{"compound": "Hf2CrMoN2", "space_group": "Amm2, #38", "method": "r²SCAN+SOC", "calculated band gap [eV]": 0.00}
{"compound": "AlB2 (aluminum diboride)", "space_group": "P6/mmm, #191", "system": "[1-100] axis strained uniaxially by +2%", "method": "GGA-PBEsol", "calculated band gap [eV]": 0.00}
{"compound": "PbS", "space_group": "Cmcm", "system": "at 2 GPa", "method": "HSE", "calculated band gap [eV]": 1.50, "expt.": "PbS (Fm-3m) at ambient pressure: band gap = 0.4 eV (bulk)"}
{"compound": "Zr2NiGeSi", "space_group": "C2/m, #12", "system": "(001) in-plane biaxial strain of +1.2%", "method": "HSE", "calculated band gap [eV]": 0.00}
{"compound": "Na2CO3 (sodium carbonate)", "space_group": "P63/mmc, #194", "system": "(0001) in-plane biaxial strain of -1.5%", "method": "GW (G0W0 from PBE)", "calculated band gap [eV]": 5.92}
{"compound": "Ta3W13", "space_group": "Amm2, #38", "system": "under an applied pressure of 10 GPa", "method": "r²SCAN", "calculated band gap [eV]": 0.00}
{"compound": "HfZrSn2Se8", "space_group": "P-1, #2", "method": "r²SCAN", "calculated band gap [eV]": 0.00}
{"compound": "WZn6", "space_group": "Fm-3m, #225", "method": "GGA-PBEsol", "calculated band gap [eV]": 0.00}